First-principles data

## CrAu2 (space group Pnma)
DFT (PBEsol) results
remark: not the ground state
net moment: 1.3 μB per atom

## NbCo2 (space group P63/mmc), -4.5% biaxial strain in the (10-10) plane
DFT (r2SCAN) results
remark: doubtful
energy relative to the unstrained cell: 41.16 meV/atom
mean in-plane stress, positive in tension: -12.37 GPa

## K2SI3Br3 (space group Fmm2), +0.8% biaxial strain in the (001) plane
M06-2X results
calculated smallest direct gap: 3.898 eV

## C2V3 (space group Cmcm, No. 63)
HISS results
remark: without LO-TO splitting
top optical phonon: 840 cm⁻¹

## CdCl6RbSb (space group P312, No. 149), +2.4% (0001) biaxial strain, out-of-plane dimension fixed
ωB97X results
calculated band gap: 8.6 eV

## MoSSe2TeW (space group P3m1, No. 156), +2% (0001) biaxial strain, out-of-plane dimension fixed
BEEF-vdW results
energy relative to the unstrained cell: 9.796 meV/atom
mean in-plane stress, positive in tension: 3.475 GPa

## La2FeIr4Sn3 (space group P-4m2)
DFT (PBEsol) results
density: 11.80 g/cm³
mean distance to the nearest neighbour: 2.737 Å
lattice constant a: 4.329 Å
lattice constant c: 10.95 Å
mean distance from the Sn site to its first shell of neighbours: 2.602 Å

## BeMg2SeTe2 (space group Imm2, No. 44), (010) biaxial strain, ε = -2.4%
hybrid DFT (HSE06) results
longest distance from Te to its first shell of neighbours: 2.432 Å
strain normal to the (010) plane: 1.896 %

## C6H11NO2 (space group P-1)
r²SCAN+D3(BJ) results
calculated smallest direct gap: 5.372 eV

## CrInTe4 (space group P2/m, No. 10), -4.5% axial strain along [010] at fixed cross-section
DFT (r2SCAN) results
net moment: 0.0 μB per atom

## Ru4Rh3Co (space group Pm)
BEEF-vdW results
remark: doubtful: it includes the strain energy of another functional's geometry
energy of formation: 0.1 eV per atom

## MnFe2CoNi (space group Fmm2), +2% uniaxial strain along [010], other dimensions held
DFT (r2SCAN) results
net moment: 2.1 μB per atom

## C3ClN (space group P2_1/m, No. 11)
r²SCAN+D3(BJ) results
hole mass (harmonic mean over directions): 1.471 m_e

## zinc(II) sulfide (ZnS) (space group P6_3mc, No. 186)
hybrid DFT (HSE06) results
calculated band gap: 3.3 eV
measured: ZnS (sphalerite, F-43m): band gap 3.7 eV (0 K)

## C6H18N8O6S2 (space group P-1)
r²SCAN+D3(BJ) results
remark: doubtful: the cell isn't fully relaxed
hole mass (harmonic mean over directions): 7.048 m_e

## NbS6Sn2 (space group R-3, No. 148)
PBEsol+DMFT results
largest lasting moment of a d shell in the paramagnet: 0.216 μB
largest instantaneous moment of a d shell: 1.658 μB
mass enhancement of the quasiparticles: 1.124

## GeIr2Zn (space group Fm-3m, No. 225)
hybrid DFT (HSE06) results
remark: doubtful
mean Fermi velocity: 5.147 10⁵ m/s

## NiSi2P3 (space group Cm), Cm order
DFT (r2SCAN) results
volume: 17 Å³ per atom

## Sr3TiFe2O9 (space group P4/mmm)
DFT (LDA) results
density of states within about 0.4 eV of the Fermi level: 0.217 states/eV per atom
spin polarisation near the Fermi level: -30.80 %
largest spin moment on one atom: 2.600 μB

## C6H2Br2N2O (space group P2_12_12_1, No. 19), under 2 GPa
HSE06+D3 results
calculated smallest direct gap: 2.822 eV

## BaNO2Ta (space group P4/mmm, No. 123)
DFT (r2SCAN) results
lattice constant a: 4.104 Å
lattice constant c: 4.107 Å
density: 8.742 g/cm³
mean distance to the nearest neighbour: 2.223 Å

## CuSr (space group R-3m, No. 166)
PET-OMat-S (machine-learned potential) results
volume: 31 Å³ per atom

## As3Ga3InSb (space group P1, No. 1)
PET-OMat-S (machine-learned potential) results
remark: without LO-TO splitting
top optical phonon: 239 cm⁻¹

## Au3CuIn2 (space group P3m1, No. 156), lattice parameters set to Au3AgIn2 values
DFT (PBEsol) results
density of states within about 0.2 eV of the Fermi level: 0.345 states/eV per atom

## Ba5Ga6 (space group P-6m2, No. 187)
rev-vdW-DF2 results
remark: doubtful: it includes the strain energy of another functional's geometry
energy of formation: -0.5 eV per atom

## Au2GeS3 (space group Imm2, No. 44)
DFT (LDA) results
remark: doubtful: it includes the strain energy of another functional's geometry
energy of formation: -0.1 eV per atom

## GaNiRhZn (space group F-43m, No. 216)
DFT (PBEsol) results
volume: 13 Å³ per atom

## AlMoW6 (space group P4/mmm, No. 123)
MACE-MPA-0 (machine-learned potential) results
energy of formation: 0.1 eV per atom

## Fe8NiPt3 (space group P2/m, No. 10)
hybrid DFT (HSE06) results
volume: 14 Å³ per atom

## Cu2CdSnSe3Te (space group Aem2)
DFT (r2SCAN) results
volume: 26 Å³ per atom

## ZnIn2SnSb4 (space group Pmm2)
hybrid DFT (HSE06) results
remark: doubtful: it includes the strain energy of another functional's geometry
energy relative to the I-42m order: 20.82 meV/atom

## MgCd2Sc6Al3 (space group C2/m)
MACE-MPA-0 (machine-learned potential) results
lowest optical phonon at the zone centre (negative if imaginary): 42.75 cm⁻¹